Calculated properties

Compound, Symmetry, Case, Method, Remark, Change in total cell magnetization due to one vacancy [μ_B]
Sr(VO)₂(AsO₄)₂, P2₁2₁2₁, neutral As vacancy, r2SCAN+U, -, 5
NaHf₄N₅, Immm, neutral N vacancy, DFT (r2SCAN), -, 0.00
Bi₁₂SnO₂₀, I23, neutral O vacancy, DFT (r2SCAN), -, 0.00
Mn2GeO4, Pbam, neutral O vacancy, r2SCAN+U, -, 0.00
Pb₅Ir₃O₁₄, R3̄m, neutral O vacancy, DFT (r2SCAN), -, 0.00
Hg₉Cd₉Zn₂Te₄S₁₆, P4̄, neutral Cd vacancy, r2SCAN+rVV10, -, 0.00
LaZr₂N₄, Pnma, neutral N vacancy, DFT (r2SCAN), -, -9.42
Ag7Cr4O16, R-3m, neutral Ag vacancy, DFT (r2SCAN), -, 0.00
KNaPb4Bi2Se4S4, P2/m, neutral Pb vacancy, DFT (r2SCAN), -, 0.00
PdSc₄Ge₃O₁₄, R3̄m, neutral O vacancy, DFT (r2SCAN), -, 0.00
Nd₂GeS, C2/c, neutral S vacancy, r2SCAN+rVV10, 4f moments left out, 0.00
La₂IrSi₃, Fmmm, neutral La vacancy, r2SCAN+rVV10, -, 0.00